DFT results

amorphous InGaZnO4, O atom (bonded to 2 Ga and 1 Zn; 2.88 Å from the defect) at an O vacancy holding two H (charge 0; as two H on metals; the missing O was bonded to 2 Ga and 1 Zn; nearest metals Ga at 1.7 Å, Ga at 1.9 Å, Zn at 2.0 Å, Zn at 3.8 Å and In at 3.9 Å) | HSE06 on r²SCAN geometries (remark: such values missed their lab check; a learned potential made the glass) | nuclear quadrupole coupling constant C_Q of ¹⁷O 4.99 MHz